Computed values

Task: estimate the r2SCAN+D3(BJ) result for RbGaC2O6 (space group #148).
Answer: volume 12.5 Å³/atom

Q: What does r²SCAN give for Li2PtO3 (space group C2/m) (+2.25% uniaxial strain along [100], other dimensions held)?
A: The mean distance to the nearest neighbour is 2.063 Å, the shortest distance from Pt to its first shell of neighbours is 2.033 Å and the longest distance from Pt to its first shell of neighbours is 2.040 Å.